asymmetric 40.5° grain boundary (5 -14 3)/(-5 -13 6) (Σ23) in fcc Cu by PBEsol + Landauer transport (remark: the same calculation in r2SCAN missed its lab check) -> specific resistance 0.196 fΩ m², average probability that an electron coming from the (5 -14 3) grain is reflected 18.4 %, average probability that an electron coming from the (-5 -13 6) grain is reflected 18.1 %, areal Landauer conductance 0.9296 ×10¹⁵ S/m²
wurtzite-type AlN with indium substituted on 16.7% and gadolinium on 16.7% of the cation sites, stress-free, one quasi-random Al32In8Gd8N48 cell, single domain by r²SCAN (remark: not checked against measurements) -> e33 1.46 C m⁻², e31 -0.60 C m⁻², e15 -0.40 C m⁻², e31,f -1.17 C m⁻²
CH3C(C)C(CH)(CH3)O* → CH3C(C)C(C)(CH3)O* + H* on Ru(0001) by rev-vdW-DF2 -> C–H distance in the transition state, breaking bond 1.56 angstrom, rigid-slab imaginary frequency at the first-order saddle point, given as a positive number 809 cm-1, q_Bader(ads) at the TS -1.31 e, zero-point vibrational energy correction to the forward reaction barrier -0.11 eV
missing O atom with N added, near the boundary of amorphous HfO2 on amorphous InGaZn4O7, 1.0 Å into the amorphous HfO2 from interface 1 by HSE (remark: one site in one model; this method missed its lab check) -> Fermi-contact term A_iso for N-14, atom of highest spin density, q = +3 16.6 MHz